DFT results

- danburite (CaSi2B2O8): a fit to the RPA's screening (on r2SCAN's bands) range-separation parameter μ 1.44 Å⁻¹
- BiAsO4 in C2/c, monoclinic: a fit to the RPA's screening (on r2SCAN's bands) range-separation parameter μ 1.44 Å⁻¹
- In8Al4SbAs11 in Pm: a fit to the RPA's screening (on r2SCAN's bands) range-separation parameter μ 1.15 Å⁻¹
- LiGe6(BF4)N6F6 in P-3, trigonal: a fit to the RPA's screening (on r2SCAN's bands) range-separation parameter μ 1.28 Å⁻¹
- RbBaZrNbO6 in R-3m, rhombohedral: a fit to the RPA's screening (on r2SCAN's bands) range-separation parameter μ 1.40 Å⁻¹
- NaLiBe3O4 in I4/m, tetragonal: a fit to the RPA's screening (on r2SCAN's bands) range-separation parameter μ 1.45 Å⁻¹
- WMoSe2S2 in P-6m2: a fit to the RPA's screening (on r2SCAN's bands) range-separation parameter μ 1.36 Å⁻¹
- CdAl2SnAs4 in I-4, tetragonal: a fit to the RPA's screening (on r2SCAN's bands) range-separation parameter μ 1.17 Å⁻¹
- La3Bi5O12 in I-43m, cubic: a fit to the RPA's screening (on r2SCAN's bands) range-separation parameter μ 1.27 Å⁻¹
- AlSi2C2N in P3m1, trigonal: a fit to the RPA's screening (on r2SCAN's bands) range-separation parameter μ 1.41 Å⁻¹
- Al3TaW3N8 in P63/mmc, hexagonal: a fit to the RPA's screening (on r2SCAN's bands) range-separation parameter μ 1.50 Å⁻¹
- BaSrHfSnO6 in F-43m, cubic: a fit to the RPA's screening (on r2SCAN's bands) range-separation parameter μ 1.44 Å⁻¹